AgCu<sub>2</sub>PSe<sub>4</sub> in I-42m, (001) surface
functional: r²SCAN+rVV10
ionization potential: 5.06 eV

CaAl<sub>2</sub>O<sub>4</sub> in P2<sub>1</sub>, (10-1) surface
functional: DFT (r2SCAN)
ionization potential: 6.89 eV

Sr<sub>2</sub>MoO<sub>4</sub> in Cmce, (001) surface
functional: r²SCAN+U
ionization potential: 2.47 eV

HfZrO<sub>4</sub> in P2<sub>1</sub>/c, (11-1) surface
functional: r²SCAN+rVV10
ionization potential: 7.19 eV

BaAg<sub>2</sub>SnS<sub>4</sub> in I222, (010) surface
functional: DFT (r2SCAN)
ionization potential: 5.60 eV

BaGa2Se4 in Cccm, (011) surface
functional: r²SCAN+rVV10
ionization potential: 6.11 eV

BaMg<sub>2</sub>S<sub>3</sub> in Immm, (010) surface
functional: r²SCAN+rVV10
ionization potential: 4.93 eV

Ba<sub>3</sub>SrSb<sub>2</sub>O<sub>9</sub> in P-1, (001) surface
functional: DFT (r2SCAN)
ionization potential: 3.74 eV

Gd3YTa12O36 in Cm, (010) surface
functional: DFT (r2SCAN)
ionization potential: 6.78 eV

AgCdGaTe<sub>3</sub> in C222<sub>1</sub>, (310) surface
functional: r²SCAN+rVV10
ionization potential: 5.33 eV

θ-Al<sub>2</sub>O<sub>3</sub> in C2/m, (100) surface
functional: DFT (r2SCAN)
ionization potential: 7.11 eV

MgZnSe<sub>2</sub> in R3m, (11-20) surface
functional: DFT (r2SCAN)
ionization potential: 6.16 eV

Na<sub>2</sub>ICl in R-3m, (10-14) surface
functional: r²SCAN+rVV10
ionization potential: 5.69 eV

stannite Cu<sub>2</sub>BeSnS<sub>4</sub>, (001) surface
functional: DFT (r2SCAN)
ionization potential: 4.85 eV

MgGa<sub>2</sub>SiN<sub>4</sub> in Pmn2<sub>1</sub>, (110) surface
functional: DFT (r2SCAN)
ionization potential: 5.16 eV

PbTb2Te4 in Pnma, (100) surface
functional: r²SCAN+rVV10
remark: 4f levels left out
ionization potential: 4.96 eV

Hg<sub>3</sub>CdS<sub>4</sub> in I-42m, (001) surface
functional: r²SCAN+rVV10
ionization potential: 5.84 eV

monoclinic Ag<sub>2</sub>Mo<sub>2</sub>O<sub>7</sub>, (10-2) surface
functional: DFT (r2SCAN)
ionization potential: 7.12 eV

TlCuZrS<sub>3</sub> in Cmcm, (010) surface
functional: r²SCAN+rVV10
ionization potential: 4.06 eV

AgAl<sub>3</sub>Sb<sub>2</sub>Te<sub>2</sub> in P-4m2, (001) surface
functional: DFT (r2SCAN)
ionization potential: 5.23 eV

KEuAsSe<sub>3</sub> in P2<sub>1</sub>/c, (100) surface
functional: r²SCAN+rVV10
ionization potential: 2.64 eV

rock-salt BaTe, (100) surface
functional: r²SCAN+rVV10
ionization potential: 4.52 eV
expt.: BaTe (cubic, Fm-3m): ionisation energy 4.8 eV (298 K, photoelectric threshold)

K<sub>3</sub>SbSeS<sub>3</sub> in Cmc2<sub>1</sub>, (010) surface
functional: DFT (r2SCAN)
ionization potential: 4.48 eV

RaMn2P2 in I4/mmm, (001) surface, no spin
functional: DFT (r2SCAN)
ionization potential: 1.13 eV